bare W(110) surface, reaction [C4H10O3P]* + Mo(CO)6 → [C4H10O3P]Mo(CO)5* + CO at a full inhibitor layer of butylphosphonic acid (bound by BuPO3H2 → PC4H10O3* + ½ H2; 5.4 per nm²), less one molecule per cell,, simulation cell cross-section 1.48 nm² by r2SCAN+rVV10 (remark: not checked against measurements; the reference layer relaxed to a lower form; the separated products may be too high) → reaction energy from the separated reactants to the separated products 1.53 eV
breakdown of Si₂ already adsorbed on mixed aluminum/cobalt-terminated CoAl(110) into 2 adsorbed silicon atoms by r2SCAN+rVV10//rev-vdW-DF2 (remark: not checked against measurements; the slab's lower magnetic state isn't used) → ΔE_rxn (species adsorbed separately) -0.11 eV
SiIOC(CH₃)(CHC(CH₃)(O))* → acac* + SiI* on the Si-terminated CoSi₂(111) surface, acac: acetylacetonate by RPBE//rev-vdW-DF2 (remark: not checked against measurements) → ΔE_rxn (species adsorbed separately) -0.31 eV
Al–N(CH₃)₂ bond cleavage in Al(N(CH₃)₂)(Cp)* to give Al(Cp)* and N(CH₃)₂* on the Al/Ir-terminated (110) surface of IrAl by r2SCAN+rVV10//rev-vdW-DF2 (remark: this method puts whole depositions too far uphill) → ΔE_rxn (species adsorbed separately) 0.54 eV
bare Cu(111) surface, reaction [C6H6N]* + Hf(OiPr)4 → OiPr* + [C6H6N]Hf(OiPr)3 (Hf(OiPr)4 = tetraisopropoxohafnium) at a full inhibitor layer of aniline (bound by aniline → C6H6N* + ½ H2; 5.4 per nm²), simulation cell cross-section 1.48 nm² by rev-vdW-DF2//r2SCAN+rVV10 (remark: not checked against measurements; a surface atom is drawn up, over an unknown barrier) → E(adsorbed products) − E(separated reactants) 0.69 eV, reaction energy from the separated reactants to the separated products 2.14 eV
a-Al₂O₃ with a surface OH coverage of 7.2 per nm², reaction PCl3 → PCl2(HO)* + Cl* (in which its P-Cl bond parts, with what it took from the surface in brackets), simulation cell cross-section 1.11 nm² by optB88-vdW//r2SCAN+rVV10 (remark: not checked against measurements; a product has no bond to the surface, and might desorb; one patch of a glass that a learned potential made; the slab has a lower form) → reaction energy to the adsorbed products relative to the separated reactants (annealed surface) -1.40 eV
dissociation of adsorbed CH₃O into adsorbed HCHO and an adsorbed H atom on Si-terminated MnP-type RhSi(011) (axes b < a < c) by optB88-vdW//rev-vdW-DF2 (remark: not checked against measurements) → ΔE_rxn (species adsorbed separately) 0.64 eV
the reaction CCHCHCCHC* → CHCCHCHC* + C* on Si-terminated C49-TiSi2(021) (axes a < c < b) by optB88-vdW//rev-vdW-DF2 (remark: not checked against measurements) → ΔE_rxn (species adsorbed separately) -0.21 eV